Crystal, Space group, Case, Theory, Remark, Substitution energy [eV]
ZrTiO4, #12, "F replacing O (site 1 of 4), 1 in 24", LAK, doubtful: it includes the strain energy of another functional's geometry, 0.36
BiSbTe3, -, "I replacing Te (next to 2 Bi and 1 Sb) in a sheet, 1 in 12", PET-OMat-S (machine-learned potential), -, -0.14
SnSi5C6, #156, "Al replacing Si (site 5 of 5), 1 in 15", RPBE, doubtful: it includes the strain energy of another functional's geometry, 0.76
TaPtS3Se, P3m1, "N substituting for S (site 2 of 3), 1 in 12", PET-MAD-S 1.6 (machine-learned potential), doubtful: it includes the strain energy of another functional's geometry, 3.08
GaAlN2, #8, "Cd replacing Al (site 2 of 3), 1 in 9", GGA-PBEsol, -, 5.70
YSc2N3, #12, "Zr replacing Y, 1 in 5", MACE-MPA-0 (machine-learned potential), -, -0.86
Sc2InN3, #71, "Al replacing Sc, 1 in 10", optB86b-vdW, doubtful: it includes the strain energy of another functional's geometry, 2.14
In3Al2NAs4, #8, "Zn replacing Al (site 2 of 2), 1 in 6", DFT-LDA, doubtful: it includes the strain energy of another functional's geometry, 0.94